Within LDA, Sb substituting for Te in Ca2TeCl2 (space group P-3m1) (1 in 6) (remark: doubtful: it includes the strain energy of another functional's geometry) is found to have a ΔE_sub of 2.91 eV. A Hf_Y center in cubic Y3Ni6Al2 (space group Im-3m) (site fraction 1/12) was studied in GAM (remark: doubtful: it includes the strain energy of another functional's geometry), where its ΔE_sub equals -0.18 eV. A Co_Ni center (8-fold site) in tetragonal Hf2IrNi3Si4 (space group P-4m2) (site fraction 1/12) was studied in r²SCAN+rVV10, where its ΔE_sub equals 0.04 eV. Within r²SCAN+SOC, a Hf_Ta center in tetragonal YTaGe (space group I4/mmm) (site fraction 1/10) (remark: doubtful: it includes the strain energy of another functional's geometry) is found to have a ΔE_sub of -0.20 eV.